First-principles data

* cubic diamond (C), substitutional Pt, spin magnetic moments of 1 and 0 μB in charge states +1 and 0, respectively: DD-r2SCAN (remark: the spin is unsure; a lower electronic state was found; such values missed their lab check) photoluminescence linewidth at 0 K for recombination of a valence-band hole with the defect in charge state 0 0.22 eV
* α-Al2O3, As-on-O substitution, spin magnetic moments of 1 and 0 μB in charge states 0 and -1, respectively: DFT-r2SCAN (remark: such values missed their lab check) 0 K emission peak width (FWHM) for capture of a CBM electron by the 0 charge state 0.71 eV, photoluminescence linewidth at 0 K for recombination of a valence-band hole with the defect in charge state -1 0.70 eV
* wurtzite GaN (P63mc), Ca on Ga's site next to a vacancy of Ga, net spin 0 μB at charge 0 and 1 μB at charge -1: HISS (remark: a lower electronic state was found; such values missed their lab check) 0 K emission peak width (FWHM) for capture of a CBM electron by the 0 charge state 0.53 eV, photoluminescence linewidth at 0 K for recombination of a valence-band hole with the defect in charge state -1 0.52 eV
* β-Si3N4 (No. 176), Ge-C pair (Ge_Si–C_Si), spin magnetic moments of 1 and 0 μB in charge states -1 and -2, respectively: DD-r2SCAN (remark: such values missed their lab check) photoluminescence linewidth at 0 K for recombination of a valence-band hole with the defect in charge state -2 0.86 eV
* HfZrO4 (No. 7), Au-on-Hf substitution, spin magnetic moments of 0 and 1 μB in charge states +1 and 0, respectively: DFT-HSE06 (remark: such values missed their lab check) 0 K emission peak width (FWHM) for capture of a CBM electron by the +1 charge state 0.58 eV
* Si2N2O (Cmc21), Mn on Si's site, net spin 3 μB at charge 0 and 4 μB at charge -1: HISS (remark: such values missed their lab check) 0 K emission peak width (FWHM) for capture of a CBM electron by the 0 charge state 0.67 eV, photoluminescence linewidth at 0 K for recombination of a valence-band hole with the defect in charge state -1 0.60 eV
* cubic Y2O3, Y vacancy, at the Y site with 6 O neighbors (average distance 2.28 Å), spin moment 3 μB in the +2 charge state and 2 μB in the +1 charge state: HISS (remark: the spin is unsure; such values missed their lab check) 0 K emission peak width (FWHM) for capture of a CBM electron by the +2 charge state 0.58 eV
* 4H-SiC (No. 186), vacancy-Cl pair (V_Si–Cl_C), Si_h–C_k site pair, total magnetization 1 μ_B (q = +2) and 2 μ_B (q = +1): HISS (remark: the spin is unsure; may be a broken-symmetry spin state; such values missed their lab check) 0 K emission peak width (FWHM) for capture of a CBM electron by the +2 charge state 0.31 eV, photoluminescence linewidth at 0 K for recombination of a valence-band hole with the defect in charge state +1 0.43 eV
* hexagonal La2O3 (No. 164), C-on-O substitution, total spin moment of 1 μB in the +5 charge state and 0 μB in the +4 charge state, with a metastable structure in the +4 charge state: DD-r2SCAN (remark: one charge is never the lowest (negative U); an unsure charge correction; such values missed their lab check) 0 K emission peak width (FWHM) for capture of a CBM electron by the +5 charge state 0.53 eV
* Si, Se-N pair (Se_Si–N_Si), spin magnetic moments of 0 and 1 μB in charge states +1 and 0, respectively: DD-r2SCAN (remark: depends on the cell's size; such values missed their lab check) 0 K emission peak width (FWHM) for capture of a CBM electron by the +1 charge state 0.05 eV, photoluminescence linewidth at 0 K for recombination of a valence-band hole with the defect in charge state 0 0.06 eV
* cassiterite (SnO2), Ag-on-Sn substitution, spin magnetic moments of 1 and 2 μB in charge states 0 and -1, respectively: DFT-HSE06 (remark: such values missed their lab check) photoluminescence linewidth at 0 K for recombination of a valence-band hole with the defect in charge state -1 0.45 eV
* baddeleyite (ZrO2), native Zr interstitial, total spin moment of 0 μB in the 0 charge state and 1 μB in the -1 charge state, with a metastable structure in the 0 charge state: DFT-HSE06 (remark: one vibration describes it poorly; the host also self-traps holes; such values missed their lab check) photoluminescence linewidth at 0 K for recombination of a valence-band hole with the defect in charge state -1 0.38 eV
* β-Ga2O3, vacancy-Ti pair (V_O–Ti_Ga), Ga site with 6 O neighbours at a mean 2.00 Å and O site with 4 Ga neighbours at a mean 2.01 Å, magnetic moment 0 μ_B at q = +3 and 1 μ_B at q = +2: HISS (remark: one charge is never the lowest (negative U); the pair isn't bound at some charges; the host also self-traps holes; such values missed their lab check) photoluminescence linewidth at 0 K for recombination of a valence-band hole with the defect in charge state +2 0.60 eV
* alpha-quartz SiO2 (P3221), S on O's site next to Sn on Si's site, net spin 1 μB at charge +1 and 0 μB at charge 0: DFT-HSE06 (remark: such values missed their lab check) 0 K emission peak width (FWHM) for capture of a CBM electron by the +1 charge state 0.57 eV
* AlAs, Al vacancy, spin magnetic moments of 3 and 2 μB in charge states 0 and -1, respectively: DFT-r2SCAN (remark: the spin is unsure; such values missed their lab check) 0 K emission peak width (FWHM) for capture of a CBM electron by the 0 charge state 0.10 eV, photoluminescence linewidth at 0 K for recombination of a valence-band hole with the defect in charge state -1 0.14 eV
* MgO, Cr-on-Mg substitution, spin magnetic moments of 2 and 3 μB in charge states +2 and +1, respectively: DD-r2SCAN (remark: such values missed their lab check) 0 K emission peak width (FWHM) for capture of a CBM electron by the +2 charge state 0.77 eV